Computed values

formula & case & functional & remark & equilibrium charge state over the entire bandgap of amorphous In$_{3}$GaZn$_{2}$O$_{8}$ [e] \\
\hline
Sn replacing In, plus added H, near the interface of an amorphous Al$_{2}$O$_{3}$ layer on amorphous In$_{3}$GaZn$_{2}$O$_{8}$ & z = 6.6 Å into amorphous In$_{3}$GaZn$_{2}$O$_{8}$, with z = 0 at interface 1 & hybrid DFT (HSE06) & one site in one model; shallow levels aren't counted & 2 \\
Al replacing In, plus added H, near the interface of an amorphous HfO$_{2}$ layer on amorphous In$_{3}$GaZn$_{2}$O$_{8}$ & z = 6.9 Å into amorphous In$_{3}$GaZn$_{2}$O$_{8}$, with z = 0 at interface 1 & hybrid DFT (HSE06) & one site in one model; shallow levels aren't counted & 1 \\